Simulation summary

Calculations on BiGaO$_{3}$ (R$\bar{3}$) with DD-r²SCANH yield a theoretical minimum direct band gap of 5.051 eV.